Computed values

Sb (antimony) [Im-3m] by PBE => ρ_calc 7.444 g cm⁻³, average nearest-neighbour interatomic distance 3.280 Å, mean separation ⟨d⟩ between antimony and its 10 closest neighbors 3.381 Å; vs measured: Sb (hexagonal, R-3m): density = 6.69 g/cm³ (293 K)
Ge3Sn3P6N2 [P-6] by PBE => ρ_calc 3.987 g cm⁻³, average nearest-neighbour interatomic distance 2.156 Å, lattice parameter a 9.946 Å, cell length c 3.830 Å, mean separation ⟨d⟩ between nitrogen and its 3 closest neighbors 1.985 Å, mean separation ⟨d⟩ between phosphorus and its 3 closest neighbors 2.460 Å